Simulation summary

Calculations on the insertion channel of the gas-phase GeH2 + Ta(CH3)3Cl2 reaction leading to Ta(GeH2CH3)(CH3)2Cl2 with CCSD(T)//ωB97X-D3(BJ) (remark: the same calculation in ωB97M-V missed its lab check on activation energies; part of the path wasn't followed, so the barrier may be higher; its basis overbinds saddles with such heavy atoms, so the barrier is probably too low) yield a 298 K enthalpy of the transition structure on the singlet PES relative to infinitely separated reactants of -18.3 kJ mol⁻¹.
With PBE0-D3(BJ)//ωB97X-D3(BJ), we obtain for the gas-phase ligand-exchange reaction MoOF4 + TiCl4 → MoOClF3 + TiCl3F (remark: not checked against measurements; part of the path wasn't followed, so the barrier may be higher) a 298 K enthalpy of the transition structure on the singlet PES relative to infinitely separated reactants of 23.7 kJ mol⁻¹.
With PW6B95-D3(BJ)//ωB97X-D3(BJ), we obtain for the gas-phase protolysis Pt(MeCp)(CH3)2Cl + HCl → Pt(MeCp)(CH3)Cl2 + CH4 (remark: the same calculation in ωB97M-V missed its lab check on activation energies; a run didn't converge) an enthalpy of the singlet transition state for step 1 of 2 relative to the separated reactants at 298 K of 119.1 kJ mol⁻¹.
With PW6B95-D3(BJ)//ωB97X-D3(BJ), we obtain for the gas-phase protolysis IrHF5 + H2 → IrH2F4 + HF (remark: the same calculation in ωB97M-V missed its lab check on activation energies; one step's saddle wasn't found in DFT; a far lower saddle may exist; strong spin-orbit coupling is left out) a H(TS) − H(separated reactants) at 298 K, doublet path, step 1 of 2 of 148.8 kJ mol⁻¹.
Calculations on the gas-phase ligand exchange TaH3Cp2 + AlCl3 → TaH3CpCl + AlCpCl2 with PBE0-D3(BJ)//ωB97X-D3(BJ) (remark: not checked against measurements) yield an enthalpy of the singlet transition state for step 1 of 2 relative to the separated reactants at 298 K of 74.0 kJ mol⁻¹.
Calculations on the gas-phase ligand-exchange reaction ReF6 + BCl3 → ReClF5 + BCl2F with r2SCAN-D4//ωB97X-D3(BJ) (remark: not checked against measurements; strong spin-orbit coupling is left out) yield a H(TS) − H(separated reactants) at 298 K, doublet path, step 1 of 2 of 79.7 kJ mol⁻¹.
With PBE0-D3(BJ)//ωB97X-D3(BJ), we obtain for the gas-phase protolysis PtH(CH3)(cod) + H2 → PtH2(cod) + CH4 (cod: 1,5-cyclooctadiene) (remark: the same calculation in ωB97M-V missed its lab check on activation energies) an enthalpy of the singlet transition state for step 1 of 2 relative to the separated reactants at 298 K of 72.7 kJ mol⁻¹.
With PW6B95-D3(BJ)//ωB97X-D3(BJ), we obtain for the addition reaction OsO4 + BCl3 → OsO3(BCl2O)Cl in the gas phase (remark: not checked against measurements; DFT didn't confirm the whole path) an enthalpy of the singlet transition state for step 1 of 2 relative to the separated reactants at 298 K of 27.0 kJ mol⁻¹.
Calculations on the gas-phase protolysis Mo((CH3)3CN)2Cl2 + N2H4 → Mo((CH3)3CN)2(NH2NH)Cl + HCl with PBE0-D3(BJ)//ωB97X-D3(BJ) (remark: the same calculation in ωB97M-V missed its lab check on activation energies) yield an enthalpy of the singlet transition state for step 2 of 2 relative to the separated reactants at 298 K of 21.5 kJ mol⁻¹.
With ωB97M-V//ωB97X-D3(BJ), we obtain for the gas-phase ligand exchange Sc(Me-amd)Cp2 + SiH2Cl2 → ScCp2Cl + SiH2ClN(C(CH3)(NCH3))(CH3) (Me-amd: N,N'-dimethylacetamidinate) (remark: not checked against measurements) an enthalpy of the singlet transition state for step 1 of 2 relative to the separated reactants at 298 K of -6.1 kJ mol⁻¹.
Calculations on the homogeneous gas reaction in which Mo(CH2CHCHCH2)2 oxidatively adds SiH2Cl2 to afford Mo(CH2CHCHCH2)2(SiH2Cl)Cl with ωB97M-V//ωB97X-D3(BJ) (remark: this method missed its lab check on activation energies) yield an enthalpy of the singlet transition state for step 2 of 2 relative to the separated reactants at 298 K of -100.5 kJ mol⁻¹.
Calculations on the gas-phase ligand exchange Ti(CH3)2Cp2 + AlCl3 → Ti(CH3)2CpCl + AlCpCl2 with r2SCAN-D4//ωB97X-D3(BJ) (remark: not checked against measurements; a lower saddle may exist) yield an enthalpy of the singlet transition state for step 2 of 2 relative to the separated reactants at 298 K of 15.4 kJ mol⁻¹.